Calculated properties

When Ti2Ba3O7 (Imm2) is calculated with HSE06 hybrid DFT, the calculated energy band gap is 3.61 eV. When C12H12S4 (P21/c) (at 4 GPa) is calculated with HSE06+D3(BJ) (remark: doubtful: the cell isn't fully relaxed), the calculated energy band gap is 1.93 eV. We ran r²SCAN50 on AuNCO (Pm) and found that its calculated energy band gap is 3.84 eV. We ran DFT (PBEsol) on ZnZrMg (P4/nmm) (+1.5% shear strain between [100] and [001]) and found that its calculated energy band gap is 0.00 eV. We ran SCAN+rVV10 on β1-AlCu3 (Fm-3m) (+0.75% biaxial strain in the (110) plane) and found that its calculated energy band gap is 0.00 eV. When LaNbP2 (R-3m) (on the lattice of LaHfP2) is calculated with r²SCAN-L, the calculated energy band gap is 0.00 eV. When Zr2NbSiC4 (P3m1) is calculated with HSE06 hybrid DFT, the calculated energy band gap is 0.00 eV. When C6H4F8N2O6 (P-1) (-0.5% uniaxial strain along [100]) is calculated with HSE06+D3, the calculated energy band gap is 6.37 eV. We ran r²SCAN+D3(BJ) on SnS2 (R-3m) (+1.2% uniaxial strain along [1-100]) and found that its calculated energy band gap is 1.33 eV. Experimentally, unstrained SnS2 (CdI2 type, berndtite, P-3m1) has a band gap of 2.2 eV. We ran DFT-LDA on GaCuSiSe4 (Ama2) and found that its calculated energy band gap is 0.00 eV. We ran DFT-LDA on AlAgP2SeS5 (P1) and found that its calculated energy band gap is 1.65 eV. When Pd2SrBa3O6 (C2) is calculated with mBEEF, the calculated energy band gap is 0.81 eV.